When loss of a C atom from CH2C(C)CH* to the Ru(10-11) surface, leaving CH2CCH* + C* is calculated with rev-vdW-DF2, the C–C separation in the transition state of the bond undergoing scission is 1.83 Å, the ν_imag of the transition state (magnitude, slab frozen) is 376 cm⁻¹, the Q_ads^TS (Bader, net) is -1.04 e and the ZPE difference between transition state and initial state is -0.05 eV.
When isomerization of the cyclic adsorbate cyclo[C(C)CCHCHCH]* to ring-opened CCHCHCHCC* on Ir(111) is calculated with rev-vdW-DF2, the C–C separation in the transition state of the bond undergoing scission is 1.96 Å, the ν_imag of the transition state (magnitude, slab frozen) is 429 cm⁻¹, the Q_ads^TS (Bader, net) is -0.61 e and the ZPE difference between transition state and initial state is -0.07 eV.
We ran rev-vdW-DF2 on the CHCNH* fragmentation step giving CNH* + CH* on an Rh(111) slab and found that its C–C separation in the transition state of the bond undergoing scission is 1.87 Å, its ν_imag of the transition state (magnitude, slab frozen) is 136 cm⁻¹, its Q_ads^TS (Bader, net) is -0.52 e and its ZPE difference between transition state and initial state is -0.07 eV.